DFT results

With PBEsol, we obtain for Hf3V2CN4 in P3m1 an E_form of -1.1 eV/atom.

Calculations on RbScTe2 in R-3m (under uniaxial strain of +1% in the [1-100] direction, other dimensions fixed) with mBJ yield a computed band-gap energy of 1.5 eV.

Calculations on MgSc2HfO6 in R-3 with PBEsol yield a directionally averaged long-wavelength refractive index of 2.039 and a birefringence Δn (n_e − n_o) of -0.349.

With PBEsol, we obtain for alpha-vanadium pentoxide in Pmmn (-3% equibiaxial strain in (100)) a computed band-gap energy of 1.7 eV. As measured, unstrained V2O5 (orthorhombic, Pmmn) has an optical gap of 2.2 eV (single crystal, optical absorption edge).

With PBEsol, we obtain for KLiO in P4/nmm an E_form of -1.4 eV/atom.

Calculations on Ba4MgTe5 in R-3m with r²SCAN yield a ρ_calc of 5.015 g/cm³, an avg. NN distance r_NN of 3.396 Å, a lattice constant a of 4.833 Å, a unit cell dimension c of 59.50 Å and a mean distance between the barium site and the 6 closest atoms of 3.494 Å.

Calculations on Rb2NaAuO in P4/mmm with PBEsol yield a bulk modulus K of 22 GPa.

Calculations on NaZnAsO4 (sodium zinc arsenate) in I-4 with PBEsol (remark: doubtful: two programs disagree under PBEsol) yield a c-axis lattice thermal conductivity at 300 K of 2.593 W/m·K.

Calculations on AgHSe in Aem2 (+3% equibiaxial strain in (100)) with rVV10 yield a cell volume per atom of 21 Å³ per atom.

Calculations on Sn7STe6 in R-3m (constrained to the Pb7STe6 lattice) with revPBE0+SOC yield a computed direct gap E_g,dir of 0.727 eV.

Calculations on NbRh4Al5 in P4/mmm with MACE-MPA-0 (machine-learned potential) yield a bulk modulus K of 189 GPa.

With r2SCAN+SOC, we obtain for Rb2PdF5 in P4/mmm (-2.4% biaxial strain in the (100) plane) a density of states within about 0.2 eV of the Fermi energy of 0.061 states/eV per atom, an energy difference ΔE with respect to the unstrained lattice of 6.417 meV atom⁻¹ and a mean in-plane stress (negative in compression) of -2.345 GPa.